DFT results

At the AM05 level, an oxygen atom occupying a nitrogen lattice site (O(N)) (site 1 of 2) in HfN₃Zr₂ (#71) (dopant: O, 16.7%) shows a DOS within ~0.4 eV of E_F of 0.345 states/eV per atom.

At the PBE level, Ta substituting for Nb in WC-type NbN (P-6m2) (12.5% Ta) shows a DOS within ~0.4 eV of E_F of 0.118 states/eV per atom.